Simulation summary

9R-BaMnO3 by r²SCAN, quasi-harmonic to first order => mean linear thermal expansion coefficient at 300 K from r2SCAN 10.8 10⁻⁶/K, mean linear CTE (300–1000 K, r2SCAN) 12.2 10⁻⁶/K, average Grüneisen parameter at 300 K (r2SCAN) 1.51, r2SCAN thermal pressure coefficient at 300 K 3.79 MPa/K
ScHf2N3 (P-3m1) by r²SCAN, quasi-harmonic to first order => mean linear thermal expansion coefficient at 300 K from r2SCAN 6.7 10⁻⁶/K, mean linear CTE (300–1000 K, r2SCAN) 7.9 10⁻⁶/K, average Grüneisen parameter at 300 K (r2SCAN) 1.76, r2SCAN thermal pressure coefficient at 300 K 4.97 MPa/K
Zr6N5 (C2/m) by r²SCAN, quasi-harmonic to first order => mean linear thermal expansion coefficient at 300 K from r2SCAN 6.4 10⁻⁶/K, mean linear CTE (300–1000 K, r2SCAN) 7.5 10⁻⁶/K, average Grüneisen parameter at 300 K (r2SCAN) 1.66, r2SCAN thermal pressure coefficient at 300 K 4.23 MPa/K
FeSi4P4 (P1) by r²SCAN, quasi-harmonic to first order => mean linear thermal expansion coefficient at 300 K from r2SCAN 5.5 10⁻⁶/K, mean linear CTE (300–1000 K, r2SCAN) 6.6 10⁻⁶/K, average Grüneisen parameter at 300 K (r2SCAN) 0.94, r2SCAN thermal pressure coefficient at 300 K 1.94 MPa/K
Zr10In3Sn3 (P-62m) by r²SCAN+rVV10, quasi-harmonic to first order => mean linear thermal expansion coefficient at 300 K from r2SCAN 8.2 10⁻⁶/K, mean linear CTE (300–1000 K, r2SCAN) 8.6 10⁻⁶/K, average Grüneisen parameter at 300 K (r2SCAN) 1.51, r2SCAN thermal pressure coefficient at 300 K 2.68 MPa/K
Ca3La3Pt4 (R-3) by r²SCAN+rVV10, quasi-harmonic to first order => mean linear thermal expansion coefficient at 300 K from r2SCAN 12.1 10⁻⁶/K, mean linear CTE (300–1000 K, r2SCAN) 12.4 10⁻⁶/K, average Grüneisen parameter at 300 K (r2SCAN) 1.37, r2SCAN thermal pressure coefficient at 300 K 2.15 MPa/K
Ti2TaC3 (Immm) by r²SCAN, quasi-harmonic to first order => mean linear thermal expansion coefficient at 300 K from r2SCAN 5.8 10⁻⁶/K, mean linear CTE (300–1000 K, r2SCAN) 7.1 10⁻⁶/K, average Grüneisen parameter at 300 K (r2SCAN) 1.74, r2SCAN thermal pressure coefficient at 300 K 4.87 MPa/K
MgHf3N (Cmcm) by r²SCAN, quasi-harmonic to first order => mean linear thermal expansion coefficient at 300 K from r2SCAN 8.0 10⁻⁶/K, mean linear CTE (300–1000 K, r2SCAN) 8.7 10⁻⁶/K, average Grüneisen parameter at 300 K (r2SCAN) 1.34, r2SCAN thermal pressure coefficient at 300 K 2.80 MPa/K
Ti4SiN3 (P6_3/mmc) by r²SCAN, quasi-harmonic to first order => mean linear thermal expansion coefficient at 300 K from r2SCAN 7.6 10⁻⁶/K, mean linear CTE (300–1000 K, r2SCAN) 9.0 10⁻⁶/K, average Grüneisen parameter at 300 K (r2SCAN) 1.73, r2SCAN thermal pressure coefficient at 300 K 5.11 MPa/K